{"compound": "MgO", "space_group": "Fm-3m", "system": "Ti on Mg's site next to a vacancy of O, charge -1, spin 3/2, about C4v symmetry, nucleus: Ti with 5 O at 2.23 to 2.36 Å, part of the defect and with the most spin", "method": "PBEsol on HSE06 geometries", "remark": "transition-metal guests' couplings missed their lab check; not a gapped ground state in this method; much of the isotropic part may be the PAW potential's error; the orbital term is left out, and may be large", "A_iso(⁴⁷Ti) [MHz]": 15.0}
{"compound": "Ti(CH3)Cl3* → Ti(CH3)Cl2* + Cl* on Si-terminated C54-TiSi2(111) with 17.6 H/nm² preadsorbed", "system": "lateral cell area: 1.36 nm²", "method": "r2SCAN+rVV10//rev-vdW-DF2", "remark": "the same calculation in rev-vdW-DF2 missed its lab check on clean surfaces' barriers; the surface itself rearranges; the layer rearranges into a higher form than its reference, and a lower one may exist; it may split as it lands; the layer has a lower arrangement that the search missed; the barrier may be far too high, as the path may not begin at the reactant's lowest pose; the saddle has no imaginary mode on a rigid slab; the search may have missed a lower arrangement of the layer; may include a further rebuilding of the surface", "E_TS − E_IS, with the adsorbed reactant as initial state [eV]": 1.17}